Compound & Space group & Theory & Magnetic moment [μB per atom] \\
\hline
AuCaSCl & Cmme, orthorhombic & r2SCAN+rVV10 & 0.00 \\